Calculations on oxygen-vacancy–hydrogen complex near the amorphous SiO$_{2}$/amorphous InGaZnO$_{4}$ interface (model no. 2) (0.5 Å into the a-SiO$_{2}$ from interface 2) with HSE06 (remark: one site in one model; shallow levels aren't counted; the passivant doesn't stay bonded at the defect; its depth differs with its charge) yield a stable charge state at the VBM of amorphous InGaZnO$_{4}$ of 3 e and a thermodynamically stable charge state for E$_{F}$ at the a-InGaZnO$_{4}$ CBM of 1 e.